Within HSE06, Ti3Cu4 in I4/mmm (-1% uniaxial strain along [001]) is found to have a net magnetic moment of 0.08 μB per atom.

Within PET-MAD-S 1.6 (machine-learned potential), TiVAlN in P-6m2, No. 187 is found to have a bulk modulus of 151 GPa.